According to HSEsol, Mo substituting for V in VRuRhZn (F-43m) (1 in 8) has an electronic density of states near the Fermi level (within about 0.4 eV) of 0.583 states/eV per atom.
According to WC, RbSb (P21/c) has a computed electronic band gap of 0.60 eV. Measurements on RbSb (phase not stated) find a band gap of 0.88 eV.